Computed values

At the r2SCAN level, MgHf2Pd9 (space group P4/mmm) shows an elastic constant C11 of 235 GPa, an elastic constant C12 of 142 GPa, an elastic constant C13 of 140 GPa, an elastic constant C33 of 221 GPa, an elastic constant C44 of 97.7 GPa and an elastic constant C66 of 99.3 GPa.
According to r2SCAN, TaNb2W (space group P4/mmm) has a nearest-neighbour Nb–W distance of 2.80 Å and a nearest-neighbour Ta–Nb distance of 2.86 Å.